Simulation summary

- ordered Cs₀.₂Rb₀.₈I₀.₄Cl₀.₆ in Immm: HSE12s isotropic aggregate V_S 1.360 km s⁻¹, θ_D from elastic constants 128.0 K